We ran PBEsol on the (001) surface of Fe3Si4 [C2/m] (4.4 Å film) and found that its net magnetization is 0.5 Bohr magnetons per atom.
We ran LDA on a (11-20) surface slab of RuCu (thickness ~8 Å, Mn replacing the outermost Ru atoms) and found that its calculated energy gap is 0.0 eV.